Calculated properties

HCOOH* dissociation to CHOH* and O* on the Ru(0001) surface with 1.9 preadsorbed EtCp ligands per nm², in-plane cell area 1.59 nm²
functional: r2SCAN+rVV10//rev-vdW-DF2
remark: the same calculation in rev-vdW-DF2 missed its lab check on clean surfaces' barriers
activation barrier from the adsorbed reactant: 0.70 eV

reaction MoO(acac)2* → Mo(acac)2* + O* on Mo(321), acac: acetylacetonate
functional: optB88-vdW//rev-vdW-DF2
remark: the same calculation in rev-vdW-DF2 missed its lab check
activation barrier from the adsorbed reactant: 0.44 eV